First-principles data

HfSSe (space group C2/m), sheared by +1.2% between the [010] and [100] axes by rev-vdW-DF2 → lowest optical phonon frequency at Γ (imaginary shown as negative) 55.88 cm⁻¹